DFT results

scalar-relativistic PBE0 gives an isolated neutral Mg–Mo atom pair (zero of energy at infinitely separated atoms, lowest electronic state obtained) (remark: not checked against measurements) an interatomic potential at 1.1 Å of 65.53 eV, an interatomic potential at 1.2 Å of 43.46 eV, an interatomic potential at 1.3 Å of 29.06 eV, an interatomic potential at 1.4 Å of 19.88 eV, an interatomic potential at 1.5 Å of 14.06 eV and an interatomic potential at 1.6 Å of 10.17 eV.
scalar-relativistic LDA predicts that an isolated neutral La–Hf atom pair (zero of energy at infinitely separated atoms, lowest electronic state obtained) (remark: not checked against measurements; lacks spin-orbit coupling, which matters here) has an interatomic potential at 1.8 Å of 5.031 eV, an interatomic potential at 2 Å of -0.771 eV, an interatomic potential at 2.2 Å of -3.172 eV and an interatomic potential at 2.4 Å of -3.849 eV.
scalar-relativistic r2SCAN gives an isolated neutral Mo–Cd atom pair (zero of energy at infinitely separated atoms, lowest electronic state obtained) (remark: not checked against measurements) an interatomic potential at 0.35 Å of 8080.4 eV, an interatomic potential at 0.4 Å of 5550.1 eV, an interatomic potential at 0.45 Å of 3947.1 eV, an interatomic potential at 0.5 Å of 2907.5 eV, an interatomic potential at 0.6 Å of 1671.6 eV and an interatomic potential at 0.7 Å of 982.5 eV.
scalar-relativistic CCSD(T) predicts that an isolated neutral V–Mn atom pair (zero of energy at infinitely separated atoms, lowest electronic state obtained) (remark: not checked against measurements) has an interatomic potential at 0.25 Å of 6562.7 eV, an interatomic potential at 0.3 Å of 4196.6 eV, an interatomic potential at 0.35 Å of 2813.7 eV, an interatomic potential at 0.4 Å of 1976.3 eV, an interatomic potential at 0.45 Å of 1441.9 eV and an interatomic potential at 0.5 Å of 1050.3 eV.
scalar-relativistic CCSD(T) predicts that an isolated neutral Be–Mg atom pair (zero of energy at infinitely separated atoms, lowest electronic state obtained) (remark: not checked against measurements) has an interatomic potential at 0.25 Å of 783.3 eV, an interatomic potential at 0.3 Å of 560.4 eV, an interatomic potential at 0.35 Å of 416.1 eV, an interatomic potential at 0.4 Å of 309.7 eV, an interatomic potential at 0.45 Å of 231.5 eV and an interatomic potential at 0.5 Å of 174.4 eV.
scalar-relativistic MP2 predicts that an isolated neutral Br–Tl atom pair (zero of energy at infinitely separated atoms, lowest electronic state obtained) (remark: not checked against measurements) has an interatomic potential at 0.5 Å of 3369.9 eV, an interatomic potential at 0.6 Å of 1809.1 eV, an interatomic potential at 0.7 Å of 1053.7 eV, an interatomic potential at 0.8 Å of 640.3 eV, an interatomic potential at 0.9 Å of 394.3 eV and an interatomic potential at 1 Å of 245.7 eV.
scalar-relativistic MP2 predicts that an isolated neutral V–Pd atom pair (zero of energy at infinitely separated atoms, lowest electronic state obtained) (remark: not checked against measurements) has an interatomic potential at 0.7 Å of 545.7 eV, an interatomic potential at 0.8 Å of 311.3 eV, an interatomic potential at 0.9 Å of 184.5 eV, an interatomic potential at 1 Å of 111.9 eV, an interatomic potential at 1.1 Å of 67.69 eV and an interatomic potential at 1.2 Å of 40.01 eV.
scalar-relativistic MP2 gives an isolated pair of neutral As and Pb atoms (lowest electronic state found, relative to the separate atoms) (remark: not checked against measurements; less sure, as one determinant describes the pair poorly) an interatomic potential at 0.7 Å of 998.1 eV.
scalar-relativistic LDA predicts that an isolated pair of neutral Te and Pt atoms (lowest electronic state found, relative to the separate atoms) (remark: not checked against measurements) has an interatomic potential at 0.9 Å of 508.8 eV, an interatomic potential at 1 Å of 320.6 eV and an interatomic potential at 1.1 Å of 204.4 eV.
scalar-relativistic MP2 gives an isolated pair of neutral F and Se atoms (lowest electronic state found, relative to the separate atoms) (remark: not checked against measurements) an interatomic potential at 1 Å of 38.63 eV, an interatomic potential at 1.1 Å of 19.98 eV, an interatomic potential at 1.2 Å of 9.202 eV, an interatomic potential at 1.3 Å of 3.027 eV, an interatomic potential at 1.4 Å of -0.444 eV and an interatomic potential at 1.5 Å of -2.309 eV.
scalar-relativistic MP2 predicts that an isolated neutral Hg–Pb atom pair (zero of energy at infinitely separated atoms, lowest electronic state obtained) (remark: not checked against measurements; lacks spin-orbit coupling, which matters here) has an interatomic potential at 1.2 Å of 177.0 eV, an interatomic potential at 1.3 Å of 116.4 eV, an interatomic potential at 1.4 Å of 75.82 eV, an interatomic potential at 1.5 Å of 49.23 eV, an interatomic potential at 1.6 Å of 31.88 eV and an interatomic potential at 1.8 Å of 13.06 eV.
scalar-relativistic CCSD(T) predicts that an isolated neutral Ti–V atom pair (zero of energy at infinitely separated atoms, lowest electronic state obtained) (remark: not checked against measurements) has an interatomic potential at 0.6 Å of 532.6 eV, an interatomic potential at 0.7 Å of 286.1 eV, an interatomic potential at 0.8 Å of 163.5 eV, an interatomic potential at 0.9 Å of 98.37 eV, an interatomic potential at 1 Å of 58.52 eV and an interatomic potential at 1.1 Å of 34.44 eV.